Calculated properties

L10 CdPt by PBEsol with the coupling to phonons => Sommerfeld coefficient γ 1.49 mJ/(mol K²)